Calculated properties

formula  system  functional  remark  result
Ni adatom formation via Ni(CH3NC(CH3)NCH2)* → Ni* + CH3NC(CH3)NCH2* on the Al-terminated (100) face of NiAl  -  optB88-vdW//rev-vdW-DF2  the same calculation in rev-vdW-DF2 missed its lab check; the saddle has no imaginary mode on a rigid slab; an earlier saddle may be higher  activation barrier relative to the adsorbed reactant 0.82 eV
SiH2I2(ads) → SiH2I(ads) + I(ads) on Si-terminated PtSi(011), axes b < a < c, at an F precoverage of 5.1 nm⁻²  1.58 nm² of surface per periodic cell  r²SCAN+rVV10//rev-vdW-DF2  the same calculation in rev-vdW-DF2 missed its lab check on clean surfaces' barriers; it may split as it lands; the barrier may be too high, as the path starts above the reactants' lowest state; the surface itself rearranges; the layer rearranges into a higher form than its reference, and a lower one may exist  activation barrier relative to the adsorbed reactant 1.18 eV
the reaction chd* → cyclo[CH2CHCHCHCHCH]* + H* on Mo(110) precovered with 2.3 (Cp) per nm²  1.75 nm² cell, chd: 1,3-cyclohexadiene  r²SCAN+rVV10//rev-vdW-DF2  the same calculation in rev-vdW-DF2 missed its lab check on clean surfaces' barriers  activation barrier relative to the adsorbed reactant 0.21 eV
CH3OH* → CH3* + OH* step on acac-precovered Ru(10-15) (1.8 acac nm⁻²)  1.69 nm² cell, acac: acetylacetonate  rev-vdW-DF2  this method missed its lab check on clean surfaces' barriers; the barrier may be too high, as the path starts above the reactants' lowest state  activation barrier relative to the adsorbed reactant 1.95 eV; reverse activation barrier from the separately adsorbed products 2.97 eV; transition-state energy relative to the gas-phase reactant 0.47 eV
surface reaction CH3OH* → CH3O* + H* over Rh(111) at a Me-amd coverage of 2.5 per nm²  1.57 nm² cell, Me-amd: N,N'-dimethylacetamidinate  r²SCAN+rVV10//rev-vdW-DF2  the same calculation in rev-vdW-DF2 missed its lab check on clean surfaces' barriers; the slab's lower magnetic state isn't used  activation barrier relative to the adsorbed reactant 0.70 eV; reverse activation barrier from the separately adsorbed products 0.90 eV
reaction Ir(hfac)(CO)2* → Ir(CO)2* + hfac* on Ir(111) precovered with 5.0 O per nm²  1.61 nm² cell, hfac: hexafluoroacetylacetonate  RPBE//rev-vdW-DF2  the barrier may be far too high, as the path may not begin at the reactant's lowest pose; DFT didn't follow the whole path  activation barrier relative to the adsorbed reactant 2.20 eV; transition-state energy relative to the gas-phase reactant 2.02 eV
the reaction Ti(N(CH3)2)4* → Ti(N(CH3)2)3* + N(CH3)2* on Si-terminated C54-TiSi2(111) precovered with 7.7 CH3 per nm²  1.82 nm² cell  r²SCAN+rVV10//rev-vdW-DF2  the same calculation in rev-vdW-DF2 missed its lab check on clean surfaces' barriers; the surface itself rearranges; the barrier may be too high, as the path starts above the reactants' lowest state; the layer rearranges into a higher form than its reference, and a lower one may exist  activation barrier relative to the adsorbed reactant 2.34 eV
SiH4* → SiH3* + H* over Si-terminated NiSi2(111) in the presence of 7.8 CO per nm²  1.15 nm² of surface per periodic cell  rev-vdW-DF2  this method missed its lab check on clean surfaces' barriers; the surface itself rearranges; the layer rearranges into a lower form than its reference; an adsorbed state may be short-lived; the layer has a lower arrangement that the search missed; counts from the reactant's rearranged layer; the top may be too high, as its layer is in a higher form than the reactant's; the layer is metastable; only an estimate, as no saddle converged  activation barrier relative to the adsorbed reactant 0.64 eV